Relaxed structures from a DFT study of Ti substituting for Si at the coincidence interface of Si-terminated CoSi2(111) with Si-terminated 3C-SiC(111)

They can include metastable forms and reference structures, such as a clean host or a free molecule. Learned potentials proposed many of the starting structures, and made any amorphous part.

A slab (C52Co36Si123Ti, net moment 1 μB), relaxed in r2SCAN with the first 53 atoms held:
212
Lattice="11.2757 0 0 -5.6379 9.765 0 0 0 33.52" pbc="T T F"
Si 0.004 0 13.895
Si 6.061 1.487 14.012
Si 0.769 2.977 14.017
Si 3.901 3.776 14.012
Si 6.963 4.503 14.012
Si -1.332 5.278 14.03
Si 1.738 5.97 14.03
Si -3.438 7.615 14.017
Si -0.395 8.283 14.03
Si 2.681 8.939 14.017
Si 2.999 0.852 14.07
Si 9.044 2.168 14.07
Si 4.882 6.745 14.07
C 9.593 0.386 14.632
C 1.181 1.268 14.632
C -0.994 3.494 14.591
C 2.13 4.197 14.561
C -3.062 5.826 14.561
C 3.115 7.154 14.591
C 6.151 8.112 14.632
C -2.11 8.883 14.591
C 0.944 9.508 14.561
C 4.352 2.074 14.696
C 7.309 2.729 14.696
C 5.264 4.963 14.696
C 0.004 6.51 14.671
Si 5.642 3.255 16.244
Si 0.004 0 16.348
Si -1.45 3.329 16.417
Si 2.08 3.745 16.365
Si -3.429 6.095 16.365
Si 3.485 6.842 16.417
Si -2.024 9.36 16.417
Si 1.361 9.69 16.365
Si 0.004 6.51 16.596
Co 0.56 2.131 16.913
Co 3.724 2.077 16.869
Co 7.621 2.183 16.869
Co 5.58 5.505 16.869
Co -4.067 8.218 16.913
Co 3.518 9.182 16.913
Co -1.726 5.23 17.536
Co 1.977 5.653 17.536
Co -0.24 8.648 17.536
Si 2.005 0.775 17.835
Si 9.608 1.346 17.835
Si 5.312 7.645 17.835
Si 5.624 1.184 17.851
Si 0.259 4.25 17.872
Si 3.857 4.306 17.851
Si 7.444 4.276 17.851
Si -2.081 7.419 17.872
Si 1.834 7.861 17.872
Si 0 -0.001 6.504
Si 3.037 0.752 6.504
Si 6.074 1.502 6.512
Si 9.109 2.252 6.502
Si 0.878 3.01 6.503
Si 3.914 3.759 6.513
Si 6.946 4.509 6.514
Si -1.297 5.26 6.499
Si 1.74 6.007 6.501
Si 4.777 6.758 6.506
Si -3.461 7.508 6.505
Si -0.428 8.264 6.5
Si 2.599 9.009 6.505
C 9.538 0.496 7.091
C 1.301 1.254 7.091
C 4.338 2.002 7.102
C 7.377 2.755 7.103
C -0.861 3.506 7.087
C 2.179 4.26 7.102
C 5.214 5.01 7.108
C -3.026 5.757 7.104
C 0.007 6.51 7.09
C 3.041 7.258 7.092
C 6.081 8.011 7.092
C -2.161 8.764 7.091
C 0.868 9.514 7.103
Si 9.539 0.494 8.994
Si 1.3 1.259 8.994
Si 4.335 2.005 9.007
Si 7.377 2.75 9.007
Si -0.864 3.506 8.991
Si 2.174 4.265 9.006
Si 5.214 5.011 9.01
Si -3.023 5.756 9.007
Si 0.005 6.51 8.994
Si 3.04 7.258 8.994
Si 6.084 8.012 8.995
Si -2.161 8.765 8.994
Si 0.865 9.511 9.006
C 4.766 0.251 9.623
C 7.804 0.992 9.617
C -0.443 1.754 9.595
C 2.599 2.514 9.616
C 5.641 3.255 9.615
C 8.682 3.998 9.622
C 0.434 4.76 9.608
C 3.479 5.516 9.624
C 6.522 6.261 9.618
C -1.725 7.013 9.61
C 1.305 7.757 9.61
C 4.345 8.502 9.596
C -3.891 9.274 9.596
Si 4.756 0.255 11.525
Si 7.801 0.972 11.515
Si -0.453 1.754 11.487
Si 2.584 2.526 11.515
Si 5.642 3.255 11.508
Si 8.683 3.988 11.525
Si 0.425 4.761 11.507
Si 3.487 5.522 11.525
Si 6.54 6.268 11.516
Si -1.722 7.02 11.508
Si 1.308 7.75 11.508
Si 4.352 8.493 11.488
Si -3.887 9.284 11.487
C 0.004 0 12.04
C 3.018 0.794 12.145
C 6.059 1.499 12.123
C 9.085 2.214 12.145
C 0.829 3.007 12.113
C 3.913 3.772 12.123
C 6.954 4.494 12.123
C -1.302 5.266 12.13
C 1.734 6.001 12.13
C 4.822 6.758 12.146
C -3.442 7.547 12.114
C -0.421 8.264 12.131
C 2.625 8.977 12.113
Si 0.163 2.144 19.318
Si 3.755 2.14 19.298
Si 7.55 2.183 19.301
Si 5.618 5.447 19.3
Si -3.859 8.559 19.313
Si 3.708 8.831 19.317
Si 1.876 5.369 19.684
Si -1.924 5.469 19.68
Si 0.063 8.708 19.684
Co 1.945 0.963 20.088
Co 5.681 1.141 20.127
Co 9.476 1.2 20.088
Co -0.041 4.308 20.146
Co 3.788 4.282 20.125
Co 7.461 4.354 20.123
Co 5.506 7.605 20.09
Co -1.894 7.655 20.149
Co 1.942 7.586 20.16
Si 0.001 0.002 20.928
Si 7.595 0.066 20.948
Si 7.425 6.546 20.94
Si 3.811 0.046 21.017
Si 1.897 3.166 20.953
Si 5.643 3.258 20.992
Si 9.344 3.274 20.995
Si 3.774 6.448 21.007
Si 0.01 6.518 21.006
Si 1.881 1.051 22.448
Si 9.423 1.107 22.449
Si 5.677 1.092 22.476
Si -0.02 4.345 22.476
Si 3.772 4.338 22.477
Si 7.535 4.361 22.464
Si -1.879 7.578 22.473
Si 1.9 7.596 22.496
Si 5.616 7.603 22.451
Co 7.556 0 23.226
Co 1.842 3.257 23.231
Co -3.767 6.527 23.222
Co 5.633 9.759 23.23
Co -1.884 3.268 23.263
Co 5.69 3.28 23.271
Co 0.006 6.513 23.258
Co 3.763 6.503 23.269
Co -1.852 9.723 23.275
Si -0.004 2.166 24.048
Ti 3.766 2.159 24.1
Si 7.532 2.164 24.059
Si -1.88 5.439 24.068
Si 1.878 5.415 24.067
Si 5.643 5.433 24.061
Si -3.754 8.69 24.051
Si 0.03 8.68 24.073
Si 3.769 8.671 24.062
Si 0.008 0.001 25.544
Si 7.527 0 25.543
Si -3.752 6.513 25.544
Si -1.873 3.262 25.565
Si 1.85 3.272 25.581
Si 5.674 3.273 25.609
Si 0.005 6.509 25.558
Si 3.759 6.505 25.564
Si -1.866 9.723 25.607
Co -0.008 2.164 26.338
Co 7.537 2.163 26.348
Co -3.765 8.667 26.34
Co 3.76 2.171 26.427
Co -1.881 5.433 26.359
Co 1.876 5.43 26.361
Co 5.654 5.441 26.35
Co 0.03 8.669 26.366
Co 3.767 8.683 26.356
Si 1.871 1.073 26.998
Si 5.657 1.077 27.012
Si 9.405 1.078 27.005
Si -0.002 4.337 27.017
Si 7.527 4.337 27.011
Si 3.767 4.356 27.01
Si -1.869 7.602 27.021
Si 1.902 7.592 27.027
Si 5.635 7.601 27.005

A slab (C52Co36Si123Ti, net moment 1 μB), relaxed in r2SCAN with the first 53 atoms held:
212
Lattice="11.2757 0 0 -5.6379 9.765 0 0 0 33.52" pbc="T T F"
Si 0.004 0 13.895
Si 6.061 1.487 14.012
Si 0.769 2.977 14.017
Si 3.901 3.776 14.012
Si 6.963 4.503 14.012
Si -1.332 5.278 14.03
Si 1.738 5.97 14.03
Si -3.438 7.615 14.017
Si -0.395 8.283 14.03
Si 2.681 8.939 14.017
Si 2.999 0.852 14.07
Si 9.044 2.168 14.07
Si 4.882 6.745 14.07
C 9.593 0.386 14.632
C 1.181 1.268 14.632
C -0.994 3.494 14.591
C 2.13 4.197 14.561
C -3.062 5.826 14.561
C 3.115 7.154 14.591
C 6.151 8.112 14.632
C -2.11 8.883 14.591
C 0.944 9.508 14.561
C 4.352 2.074 14.696
C 7.309 2.729 14.696
C 5.264 4.963 14.696
C 0.004 6.51 14.671
Si 5.642 3.255 16.244
Si 0.004 0 16.348
Si -1.45 3.329 16.417
Si 2.08 3.745 16.365
Si -3.429 6.095 16.365
Si 3.485 6.842 16.417
Si -2.024 9.36 16.417
Si 1.361 9.69 16.365
Si 0.004 6.51 16.596
Co 0.56 2.131 16.913
Co 3.724 2.077 16.869
Co 7.621 2.183 16.869
Co 5.58 5.505 16.869
Co -4.067 8.218 16.913
Co 3.518 9.182 16.913
Co -1.726 5.23 17.536
Co 1.977 5.653 17.536
Co -0.24 8.648 17.536
Si 2.005 0.775 17.835
Si 9.608 1.346 17.835
Si 5.312 7.645 17.835
Si 5.624 1.184 17.851
Si 0.259 4.25 17.872
Si 3.857 4.306 17.851
Si 7.444 4.276 17.851
Si -2.081 7.419 17.872
Si 1.834 7.861 17.872
Si 3.037 0.752 6.504
Si 6.074 1.502 6.512
Si 9.109 2.252 6.503
Si 0.878 3.01 6.504
Si 3.914 3.759 6.513
Si 6.946 4.509 6.514
Si -1.298 5.26 6.5
Si 1.74 6.007 6.501
Si 4.777 6.758 6.506
Si -3.462 7.508 6.505
Si -0.429 8.263 6.5
Si 2.599 9.009 6.505
Si -5.638 9.764 6.504
C 9.538 0.496 7.092
C 1.301 1.254 7.091
C 4.338 2.002 7.103
C 7.377 2.754 7.103
C -0.861 3.506 7.087
C 2.179 4.26 7.102
C 5.214 5.01 7.108
C -3.026 5.757 7.105
C 0.007 6.51 7.09
C 3.041 7.257 7.092
C 6.081 8.011 7.093
C -2.161 8.764 7.091
C 0.868 9.514 7.103
Si 9.538 0.494 8.994
Si 1.3 1.259 8.994
Si 4.335 2.005 9.007
Si 7.377 2.75 9.007
Si -0.864 3.506 8.991
Si 2.174 4.264 9.006
Si 5.214 5.011 9.01
Si -3.023 5.756 9.007
Si 0.005 6.51 8.994
Si 3.04 7.258 8.995
Si 6.084 8.012 8.995
Si -2.161 8.765 8.994
Si 0.865 9.51 9.006
C 4.766 0.251 9.623
C 7.804 0.992 9.617
C -0.443 1.754 9.595
C 2.599 2.514 9.616
C 5.641 3.255 9.615
C 8.682 3.998 9.622
C 0.434 4.76 9.608
C 3.479 5.516 9.624
C 6.523 6.261 9.618
C -1.725 7.013 9.61
C 1.305 7.757 9.61
C 4.345 8.502 9.597
C -3.891 9.274 9.596
Si 4.756 0.255 11.525
Si 7.802 0.972 11.515
Si -0.453 1.753 11.487
Si 2.584 2.526 11.515
Si 5.642 3.255 11.508
Si 8.683 3.988 11.525
Si 0.426 4.761 11.507
Si 3.487 5.523 11.526
Si 6.54 6.268 11.516
Si -1.722 7.02 11.508
Si 1.308 7.75 11.508
Si 4.352 8.493 11.488
Si -3.887 9.284 11.487
C 0.004 0 12.04
C 3.019 0.794 12.146
C 6.059 1.5 12.123
C 9.085 2.214 12.145
C 0.829 3.007 12.113
C 3.913 3.772 12.123
C 6.954 4.494 12.123
C -1.302 5.266 12.13
C 1.734 6.001 12.13
C 4.822 6.758 12.146
C -3.442 7.547 12.114
C -0.42 8.264 12.131
C 2.625 8.977 12.113
Si 0.168 2.137 19.314
Si 3.755 2.136 19.302
Si 7.555 2.181 19.304
Si 5.615 5.448 19.303
Si -3.865 8.555 19.314
Si 3.708 8.837 19.314
Si 1.869 5.364 19.685
Si -1.923 5.466 19.686
Si 0.061 8.7 19.685
Co 1.947 0.955 20.084
Co 5.682 1.134 20.125
Co 9.482 1.204 20.084
Co 3.784 4.28 20.124
Co 7.458 4.35 20.125
Co 5.497 7.606 20.084
Co -0.04 4.294 20.152
Co 1.943 7.581 20.151
Co -1.895 7.656 20.153
Si 0.005 0 20.94
Si 7.598 0.065 20.938
Si 1.901 3.155 20.938
Si 7.425 6.544 20.938
Si 3.814 0.043 21.008
Si 5.641 3.255 20.959
Si 9.338 3.279 21.006
Si 3.772 6.444 21.006
Si 0.003 6.51 21.011
Si 1.891 1.047 22.446
Si 9.432 1.107 22.446
Si 5.607 7.607 22.446
Si 5.656 1.093 22.475
Si 0.002 4.326 22.491
Si 3.766 4.325 22.474
Si 7.509 4.346 22.475
Si -1.884 7.605 22.492
Si 1.898 7.598 22.49
Co 7.546 0.009 23.211
Co 1.883 3.23 23.21
Co 5.643 3.254 23.236
Co 7.502 6.524 23.21
Co -1.884 3.275 23.268
Co 0.005 6.51 23.26
Co 3.75 6.49 23.269
Co -5.631 9.763 23.251
Co -1.849 9.763 23.27
Si 3.764 2.162 24.048
Si 7.531 2.173 24.047
Si 5.637 5.43 24.047
Si -0.003 2.173 24.058
Si -1.89 5.447 24.059
Si 1.871 5.4 24.061
Si -3.745 8.685 24.06
Si 0.033 8.682 24.062
Si 3.765 8.67 24.06
Si 7.543 0.022 25.517
Si 1.894 3.226 25.516
Si 5.642 3.255 25.54
Si 7.493 6.516 25.516
Si -1.868 3.277 25.565
Si 0.007 6.509 25.551
Si 3.741 6.503 25.566
Si -1.857 9.748 25.567
Ti 0.005 -0.001 25.744
Co 3.786 2.172 26.337
Co 7.509 2.187 26.335
Co 5.635 5.404 26.336
Co 0.021 2.241 26.379
Co 1.876 5.367 26.363
Co -1.918 5.461 26.361
Co -3.699 8.63 26.38
Co 0.06 8.7 26.364
Co 3.695 8.657 26.382
Si 1.97 1.111 27.024
Si 5.651 1.094 27.001
Si 9.336 1.144 27.026
Si 3.77 4.328 27.002
Si 7.511 4.34 27
Si -0.051 4.436 27.047
Si 1.83 7.498 27.048
Si 5.626 7.508 27.025
Si -1.763 7.595 27.046

A slab (C52Co36Si123Ti, net moment 1 μB), relaxed in r2SCAN with the first 53 atoms held:
212
Lattice="11.2757 0 0 -5.6379 9.765 0 0 0 33.52" pbc="T T F"
Si 0.004 0 13.895
Si 6.061 1.487 14.012
Si 0.769 2.977 14.017
Si 3.901 3.776 14.012
Si 6.963 4.503 14.012
Si -1.332 5.278 14.03
Si 1.738 5.97 14.03
Si -3.438 7.615 14.017
Si -0.395 8.283 14.03
Si 2.681 8.939 14.017
Si 2.999 0.852 14.07
Si 9.044 2.168 14.07
Si 4.882 6.745 14.07
C 9.593 0.386 14.632
C 1.181 1.268 14.632
C -0.994 3.494 14.591
C 2.13 4.197 14.561
C -3.062 5.826 14.561
C 3.115 7.154 14.591
C 6.151 8.112 14.632
C -2.11 8.883 14.591
C 0.944 9.508 14.561
C 4.352 2.074 14.696
C 7.309 2.729 14.696
C 5.264 4.963 14.696
C 0.004 6.51 14.671
Si 5.642 3.255 16.244
Si 0.004 0 16.348
Si -1.45 3.329 16.417
Si 2.08 3.745 16.365
Si -3.429 6.095 16.365
Si 3.485 6.842 16.417
Si -2.024 9.36 16.417
Si 1.361 9.69 16.365
Si 0.004 6.51 16.596
Co 0.56 2.131 16.913
Co 3.724 2.077 16.869
Co 7.621 2.183 16.869
Co 5.58 5.505 16.869
Co -4.067 8.218 16.913
Co 3.518 9.182 16.913
Co -1.726 5.23 17.536
Co 1.977 5.653 17.536
Co -0.24 8.648 17.536
Si 2.005 0.775 17.835
Si 9.608 1.346 17.835
Si 5.312 7.645 17.835
Si 5.624 1.184 17.851
Si 0.259 4.25 17.872
Si 3.857 4.306 17.851
Si 7.444 4.276 17.851
Si -2.081 7.419 17.872
Si 1.834 7.861 17.872
Si 3.037 0.752 6.504
Si 6.074 1.502 6.512
Si 9.109 2.252 6.503
Si 0.878 3.01 6.503
Si 3.914 3.759 6.513
Si 6.946 4.509 6.514
Si -1.298 5.26 6.499
Si 1.74 6.007 6.501
Si 4.777 6.759 6.506
Si -3.462 7.508 6.505
Si -0.429 8.264 6.5
Si 2.599 9.009 6.505
Si -5.638 9.764 6.504
C 9.538 0.496 7.092
C 1.301 1.254 7.091
C 4.338 2.002 7.103
C 7.377 2.755 7.103
C -0.861 3.506 7.087
C 2.179 4.26 7.102
C 5.214 5.01 7.108
C -3.026 5.757 7.105
C 0.006 6.51 7.09
C 3.041 7.257 7.092
C 6.081 8.011 7.093
C -2.161 8.764 7.091
C 0.868 9.514 7.103
Si 9.538 0.494 8.994
Si 1.3 1.259 8.994
Si 4.335 2.005 9.007
Si 7.377 2.75 9.007
Si -0.864 3.506 8.991
Si 2.174 4.265 9.006
Si 5.214 5.011 9.01
Si -3.023 5.756 9.007
Si 0.005 6.51 8.994
Si 3.04 7.258 8.994
Si 6.084 8.012 8.995
Si -2.161 8.765 8.994
Si 0.865 9.511 9.006
C 4.766 0.251 9.623
C 7.804 0.992 9.617
C -0.443 1.754 9.595
C 2.599 2.514 9.616
C 5.641 3.255 9.615
C 8.682 3.998 9.622
C 0.434 4.76 9.608
C 3.479 5.516 9.624
C 6.522 6.261 9.618
C -1.725 7.013 9.61
C 1.305 7.757 9.61
C 4.345 8.502 9.597
C -3.891 9.274 9.597
Si 4.756 0.255 11.525
Si 7.801 0.972 11.515
Si -0.453 1.754 11.487
Si 2.584 2.526 11.515
Si 5.642 3.255 11.508
Si 8.683 3.988 11.525
Si 0.426 4.761 11.507
Si 3.487 5.523 11.526
Si 6.54 6.268 11.516
Si -1.722 7.02 11.508
Si 1.308 7.75 11.508
Si 4.352 8.493 11.488
Si -3.887 9.284 11.487
C 0.004 0 12.04
C 3.018 0.794 12.146
C 6.059 1.5 12.123
C 9.085 2.214 12.146
C 0.829 3.007 12.113
C 3.913 3.772 12.123
C 6.954 4.494 12.123
C -1.302 5.266 12.13
C 1.734 6.001 12.131
C 4.822 6.758 12.146
C -3.442 7.547 12.114
C -0.421 8.264 12.131
C 2.625 8.977 12.113
Si 0.162 2.142 19.316
Si 3.758 2.138 19.303
Si 7.554 2.182 19.303
Si 5.616 5.446 19.303
Si -3.858 8.559 19.317
Si 3.708 8.834 19.314
Si 1.875 5.361 19.682
Si -1.926 5.462 19.683
Si 0.067 8.705 19.683
Co 1.942 0.964 20.085
Co 5.685 1.138 20.126
Co 9.477 1.2 20.09
Co 3.787 4.278 20.131
Co 7.453 4.349 20.129
Co 1.945 7.578 20.149
Co 5.502 7.605 20.085
Co -1.888 7.655 20.149
Co -0.04 4.296 20.152
Si 0.005 -0.001 20.917
Si 7.594 0.061 20.937
Si 1.901 3.162 20.943
Si 7.427 6.543 20.928
Si 3.813 0.046 20.987
Si 5.64 3.255 20.98
Si 9.337 3.28 20.996
Si 3.774 6.442 21.002
Si 0.007 6.509 20.996
Si 1.89 1.062 22.442
Si 9.424 1.106 22.447
Si 5.61 7.603 22.442
Si 5.66 1.101 22.473
Si 0.003 4.325 22.484
Si 3.769 4.324 22.483
Si 7.504 4.339 22.476
Si -1.876 7.607 22.48
Si 1.905 7.594 22.482
Co 0.006 0 23.223
Co 3.782 0.011 23.243
Co 7.545 0.004 23.214
Co 1.881 3.236 23.225
Co 0.012 6.509 23.238
Co 7.506 6.525 23.198
Co -1.886 3.267 23.261
Co 5.642 3.255 23.27
Co 3.762 6.489 23.268
Si 0.001 2.171 24.035
Si 7.524 2.166 24.043
Si 5.65 5.433 24.047
Si -1.88 5.455 24.014
Si -3.736 8.682 23.999
Si 0.012 8.673 24.022
Si 3.768 8.668 24.034
Si 3.76 2.164 24.051
Si 1.873 5.414 24.06
Si 3.769 0.004 25.542
Si 7.548 0.012 25.526
Si 11.256 0.014 25.533
Si 1.879 3.251 25.539
Si -3.759 6.511 25.517
Si 0.011 6.508 25.536
Si 9.4 3.225 25.552
Si 5.645 3.252 25.574
Si 3.759 6.509 25.562
Co 0.008 2.168 26.327
Co 3.76 2.186 26.338
Co 7.517 2.163 26.333
Co -1.881 5.436 26.299
Co 5.641 5.422 26.336
Co -3.749 8.676 26.282
Co 0.004 8.677 26.312
Co 3.762 8.68 26.325
Co 1.892 5.409 26.354
Si 1.878 1.066 26.963
Si 5.647 1.065 26.981
Si 9.403 1.083 27.001
Si -0.02 4.339 26.979
Si 3.766 4.343 27.013
Si 7.542 4.336 26.97
Si 1.877 7.605 26.981
Si 5.651 7.614 26.957
Ti -1.877 7.59 27.167

A slab (C52Co36Si123Ti, net moment 12.7 μB), relaxed in r2SCAN with the first 53 atoms held:
212
Lattice="11.2757 0 0 -5.6379 9.765 0 0 0 33.52" pbc="T T F"
Si 0.004 0 13.895
Si 6.061 1.487 14.012
Si 0.769 2.977 14.017
Si 3.901 3.776 14.012
Si 6.963 4.503 14.012
Si -1.332 5.278 14.03
Si 1.738 5.97 14.03
Si -3.438 7.615 14.017
Si -0.395 8.283 14.03
Si 2.681 8.939 14.017
Si 2.999 0.852 14.07
Si 9.044 2.168 14.07
Si 4.882 6.745 14.07
C 9.593 0.386 14.632
C 1.181 1.268 14.632
C -0.994 3.494 14.591
C 2.13 4.197 14.561
C -3.062 5.826 14.561
C 3.115 7.154 14.591
C 6.151 8.112 14.632
C -2.11 8.883 14.591
C 0.944 9.508 14.561
C 4.352 2.074 14.696
C 7.309 2.729 14.696
C 5.264 4.963 14.696
C 0.004 6.51 14.671
Si 5.642 3.255 16.244
Si 0.004 0 16.348
Si -1.45 3.329 16.417
Si 2.08 3.745 16.365
Si -3.429 6.095 16.365
Si 3.485 6.842 16.417
Si -2.024 9.36 16.417
Si 1.361 9.69 16.365
Si 0.004 6.51 16.596
Co 0.56 2.131 16.913
Co 3.724 2.077 16.869
Co 7.621 2.183 16.869
Co 5.58 5.505 16.869
Co -4.067 8.218 16.913
Co 3.518 9.182 16.913
Co -1.726 5.23 17.536
Co 1.977 5.653 17.536
Co -0.24 8.648 17.536
Si 2.005 0.775 17.835
Si 9.608 1.346 17.835
Si 5.312 7.645 17.835
Si 5.624 1.184 17.851
Si 0.259 4.25 17.872
Si 3.857 4.306 17.851
Si 7.444 4.276 17.851
Si -2.081 7.419 17.872
Si 1.834 7.861 17.872
Si 0.004 0 6.501
Si 3.04 0.754 6.501
Si 6.074 1.503 6.509
Si 9.109 2.253 6.501
Si 0.873 3.01 6.5
Si 3.908 3.757 6.509
Si 6.944 4.505 6.509
Si -1.298 5.259 6.496
Si 1.738 6.008 6.496
Si 4.776 6.759 6.501
Si -3.462 7.508 6.5
Si -0.429 8.263 6.496
Si 2.601 9.013 6.5
C 9.542 0.498 7.093
C 1.304 1.256 7.093
C 4.339 2.004 7.105
C 7.377 2.753 7.105
C -0.865 3.507 7.09
C 2.173 4.26 7.101
C 5.21 5.009 7.105
C -3.029 5.756 7.102
C 0.004 6.51 7.09
C 3.039 7.259 7.09
C 6.079 8.011 7.093
C -2.162 8.764 7.091
C 0.868 9.514 7.102
Si 9.54 0.494 8.995
Si 1.302 1.26 8.995
Si 4.336 2.006 9.009
Si 7.377 2.749 9.009
Si -0.865 3.507 8.993
Si 2.172 4.265 9.006
Si 5.213 5.011 9.009
Si -3.024 5.756 9.006
Si 0.004 6.51 8.994
Si 3.039 7.259 8.993
Si 6.083 8.011 8.995
Si -2.162 8.764 8.993
Si 0.865 9.51 9.006
C 4.766 0.251 9.622
C 7.804 0.991 9.616
C -0.442 1.755 9.595
C 2.599 2.515 9.616
C 5.642 3.255 9.615
C 8.681 3.999 9.622
C 0.433 4.761 9.608
C 3.478 5.516 9.622
C 6.522 6.26 9.616
C -1.726 7.013 9.609
C 1.304 7.757 9.609
C 4.345 8.502 9.596
C -3.891 9.274 9.596
Si 4.756 0.255 11.525
Si 7.802 0.972 11.515
Si -0.453 1.754 11.487
Si 2.584 2.527 11.515
Si 5.642 3.255 11.508
Si 8.683 3.988 11.525
Si 0.425 4.761 11.507
Si 3.487 5.523 11.525
Si 6.54 6.268 11.515
Si -1.722 7.02 11.507
Si 1.308 7.75 11.507
Si 4.352 8.493 11.487
Si -3.887 9.284 11.487
C 0.004 0 12.039
C 3.019 0.794 12.145
C 6.059 1.5 12.122
C 9.085 2.214 12.145
C 0.829 3.008 12.112
C 3.913 3.772 12.122
C 6.954 4.494 12.122
C -1.302 5.266 12.13
C 1.734 6.001 12.13
C 4.822 6.758 12.145
C -3.442 7.547 12.113
C -0.421 8.263 12.13
C 2.625 8.977 12.112
Si 0.171 2.136 19.31
Si 3.761 2.133 19.304
Si 7.555 2.18 19.301
Si 5.617 5.445 19.302
Si -3.863 8.551 19.311
Si 3.711 8.835 19.305
Si 1.876 5.355 19.682
Si -1.923 5.465 19.691
Si 0.071 8.697 19.683
Co 1.95 0.953 20.087
Co 5.689 1.13 20.129
Co 9.484 1.196 20.083
Co 3.789 4.273 20.13
Co 7.457 4.349 20.129
Co 1.956 7.577 20.141
Co 5.494 7.606 20.078
Co -1.889 7.657 20.15
Co -0.04 4.291 20.153
Si 7.596 0.061 20.938
Si 1.906 3.152 20.945
Si 7.423 6.546 20.946
Si -5.625 9.762 20.919
Si 3.82 0.043 21.01
Si 5.644 3.248 20.983
Si 9.337 3.276 21.01
Si 3.777 6.431 20.999
Si 0.016 6.511 21.012
Si 1.9 1.048 22.447
Si 9.434 1.066 22.43
Si 5.596 7.606 22.426
Si 5.662 1.091 22.481
Si 0.023 4.309 22.491
Si 3.774 4.316 22.482
Si 7.495 4.335 22.48
Si -1.877 7.617 22.491
Si 1.927 7.601 22.471
Co 7.552 0.001 23.217
Co 1.897 3.219 23.221
Co 7.472 6.545 23.228
Co -5.624 9.754 23.226
Co 3.789 0.012 23.268
Co 5.637 3.242 23.267
Co 9.394 3.208 23.268
Co 0.051 6.525 23.261
Co 3.766 6.484 23.261
Si 0.01 2.158 24.044
Si 3.775 8.664 24.045
Si 3.766 2.162 24.072
Si 7.522 2.161 24.06
Ti -1.874 5.418 24.09
Si 1.886 5.399 24.062
Si 5.645 5.419 24.057
Si -3.738 8.688 24.051
Si 0.027 8.68 24.064
Si 1.888 3.244 25.537
Si -5.627 9.756 25.544
Si 1.9 9.757 25.539
Si 5.65 3.25 25.572
Si 9.405 3.211 25.601
Si 0.044 6.522 25.589
Si 3.765 6.503 25.561
Si 7.491 6.529 25.577
Si -1.861 9.758 25.562
Co 0.023 2.149 26.333
Co 7.516 2.145 26.349
Co 5.638 5.417 26.346
Co -3.753 8.689 26.34
Co 3.773 8.675 26.332
Co 3.768 2.17 26.363
Co -1.874 5.425 26.418
Co 1.904 5.405 26.354
Co 0.031 8.691 26.357
Si 1.9 1.081 27.006
Si 5.638 1.081 27.021
Si 9.412 1.077 27
Si 0.021 4.323 27.001
Si 3.772 4.329 27.018
Si 7.518 4.324 27.002
Si -1.86 7.612 27.003
Si 1.9 7.58 27.015
Si 5.65 7.59 27.002
